N on O's site in amorphous InGaZnO4 of low density (5.24 g/cm³), at an O site originally bonded to Ga at 1.81 Å, Ga at 1.86 Å, Zn at 2.00 Å by HISS (remark: a learned potential made the glass; not checked against measurements, and a related check on crystals missed; one site in one model) => reaction energy of filling the O vacancy (negative if favourable) (from ½N2, charge 0 when empty and -1 when filled, Fermi level at the conduction band minimum) 0.49 eV, reaction energy of filling the O vacancy (negative if favourable) (from ½N2, charge +2 when empty and -1 when filled, Fermi level at the conduction band minimum) -1.22 eV